First-principles data

Compound & Space group & System & Functional & Remark & Result \\
\hline
Sr3AlHO4 & I4/mcm, no. 140 & (100)-oriented surface, Sr-terminated, with 2 O beneath, from the bulk band edges & HSE & The ionisation energy lies outside the usual range, so it may be wrong; The electron affinity lies outside the usual range, so it may be wrong & IP 2.01 eV \\
In6MoO12 & R-3, no. 148 & interstitial In (In_i) & HSE & - & (+3/+2) CTL above the VBM 2.72 eV; (+3/+2) CTL below the CBM 0.95 eV \\